r2SCAN+rVV10 run on Ta6Co12AsP11 (P31m, trigonal) finished: electronic density of states near the Fermi level (within about 0.4 eV) = 0.543 states/eV per atom